Computed values

Crystal & Space group & System & Theory & Remark & Result \\
\hline
K$_2$TaNbO$_4$ & #51 & - & r2SCAN+rVV10 & - & magnetic moment per atom 0.0 μ_B/atom \\
Cu$_4$WO$_5$ & #79 & ion: O, by: vacancy, directions: 1 & r2SCAN (on a learned potential's structures, which DFT didn't relax again where its forces were small, with any size correction from that potential's own relaxations) & here with no correction for the supercell's size & activation energy for oxygen migration by the vacancy mechanism along the most favourable path 0.90 eV \\
Ti$_3$VO$_6$ & #146 & - & r2SCAN meta-GGA & - & maximum local magnetic moment 1.79 μB; saturation magnetic polarisation J$_s$ 0.11 T; magnitude of the spin polarization at the Fermi level 100 %; ferromagnetic stabilization energy relative to the lowest competing magnetic order 62 meV per magnetic atom \\
CsGe2Nb8Te8 & P422 & - & r2SCAN+rVV10 & - & magnetic moment per atom 0.0 μ_B/atom \\